bare amorphous HfO2, reaction Hf(OtBu)4 → Hf(OtBu)3* + OtBu* (Hf(OtBu)4 = tetrakis(tert-butoxo)hafnium), 1.19 nm² cell; ωB97M-V//r2SCAN+rVV10 (remark: r2SCAN+rVV10 missed its lab check on barriers; crowded by its periodic images; one patch of a glass that a learned potential made); ΔE‡ (from the adsorbed state) 0.50 eV; transition-state level, with the zero of energy at the separated reactants -3.56 eV
bare TiN(100), reaction Y(MeCp)3 → C18H20Y* + H* (by C-H scission, on the surface's metal atoms; Y(MeCp)3 = tris(methylcyclopentadienyl)yttrium) at a full inhibitor layer of aniline (bound by aniline → C6H6N* + ½ H2; 4.5 per nm²), 1.78 nm² cell, gas at 10 Pa; transition-state theory on rev-vdW-DF2//r2SCAN+rVV10 (remark: not checked against measurements; a higher saddle may lie on the way; a product has no bond to the surface, and might desorb; from a constrained structure, not a true saddle; other bonds change too; with estimated vibrations); log10(k_−1/s⁻¹) for the reverse step at 250 °C -2.3
amorphous SiO2 with 4.1 OH per nm², tetrakis(dimethylamido)hafnium adsorbed on a full inhibitor layer of (dimethylamino)dimethyl(octyl)silane (bound by SiMe2(nOct)(NMe2) + H* → SiC10H23* + C2H7N; 2.8 per nm²), 1.45 nm² cell; transition-state theory on ωB97M-V//r2SCAN+rVV10 (remark: not checked against measurements; one patch of a glass that a learned potential made; the slab has a lower form; with estimated vibrations); Arrhenius activation energy Ea,des for desorption of the intact molecule, T = 250 °C 1.05 eV; log10(k_des/s⁻¹) for molecular desorption at 150 °C 6.5; log10(k_des/s⁻¹) for molecular desorption at 250 °C 9.0; log10(k_des/s⁻¹) for molecular desorption at 350 °C 10.6
bare Ru(0001), reaction Ru(tmm)(CO)3 → C7H5O3Ru* + H* (by C-H scission; Ru(tmm)(CO)3 = tricarbonyl(trimethylenemethane)ruthenium) at a full inhibitor layer of diethyl sulfide (bound by Et2S → C2H5S* + C2H5*; 2.5 per nm²), 1.57 nm² cell; r2SCAN+rVV10 (remark: not checked against measurements; the inhibitors move aside, over an unknown barrier); reaction energy from the separated reactants to the adsorbed products -1.23 eV
(2×1) oxygen-covered W(110) surface (½ ML in threefold sites), bis(ethylcyclopentadienyl)ruthenium adsorbed on a full inhibitor layer of butanethiol (bound by BuSH → C4H9S* + ½ H2; 5.3 per nm²), 1.70 nm² periodic slab model; transition-state theory on r2SCAN+rVV10 (remark: not checked against measurements; with estimated vibrations); Arrhenius activation energy Ea,des for desorption of the intact molecule, T = 250 °C 0.54 eV; log10(ν_des / s⁻¹) for desorption of the intact molecule at 250 °C 18.2; log10(k_des/s⁻¹) for molecular desorption at 150 °C 11.8; log10(k_des/s⁻¹) for molecular desorption at 250 °C 13.0
Si0.5Ge0.5(100)-(2×1), with one H on each dimer atom, reaction Ge-H* + MoCl5 → Ge-Cl* + MoHCl4, 1.22 nm² cell, gas at 10 Pa; transition-state theory on optB88-vdW//r2SCAN+rVV10 (remark: r2SCAN+rVV10 missed its lab check on sticking probabilities; one random arrangement of the alloy; with estimated vibrations); decadic logarithm of the rate coefficient in s⁻¹ for reaction out of the adsorbed state at 250 °C 6.2
bare Cu(111), RuO4 adsorbed on a full inhibitor layer of thiophene (bound by thiophene → C4H3S* + ½ H2; 4.7 per nm²), 1.48 nm² cell; optB88-vdW//r2SCAN+rVV10 (remark: not checked against measurements; it binds more strongly between the inhibitors; the adsorbed precursor is ionized, so this holds only at about one per cell); molecular E_ads, negative for exothermic adsorption -0.95 eV